First-principles data

r2SCAN predicts that YAu2GaAl (space group P4/nmm) has a λ_dip (reflectance) of 410 nm and a reflectivity at the bottom of the spectral dip of 43 %. HSE06 gives KCrP2O5S2 (space group C2) a theoretical lowest direct bandgap of 3.82 eV. r2SCAN predicts that Eu4AmO10B3 (space group Cm) has a shortest B–O bond length of 1.38 Å, a shortest Am–O bond length of 2.35 Å and a shortest Eu–O bond length of 2.36 Å. r2SCAN gives CuIr2Rh2 (space group P-3m1) an orbital-resolved DOS at EF for Rh 4d (eV⁻¹ per Rh atom) of 1.80, an orbital-resolved DOS at EF for Ir 5d (eV⁻¹ per Ir atom) of 1.26 and an orbital-resolved DOS at EF for Cu 3d (eV⁻¹ per Cu atom) of 0.36. r2SCAN+U+rVV10 shifted to the HSE06 gap predicts that Co2CsSbBr8 (space group R-3) has a refractive index n (λ → ∞) of 2.07, an ε∞ of 4.27, a refractive index at a wavelength of 589 nm of 2.18, an optical birefringence (λ → ∞) of 0.019, an optical anisotropy Δn (589 nm) of 0.027 and a reciprocal dispersive power of 12. r2SCAN gives Zn2Ba2F9 (space group Pnma) a saturation magnetization of 0.063 T and an electron spin polarisation at εF of -100 %. r2SCAN predicts that TlCeF5 (space group Immm) has an EFG tensor eigenvalue Vzz for Tl of 7.06 ×10²¹ V/m², an asymmetry parameter η of the Tl EFG tensor of 0.49, an EFG tensor eigenvalue Vzz for Ce of 14.5 ×10²¹ V/m² and an asymmetry parameter η of the Ce EFG tensor of 0.26. r2SCAN predicts that LaRhAl6 (space group P4/mmm) has a compression modulus of 94 GPa.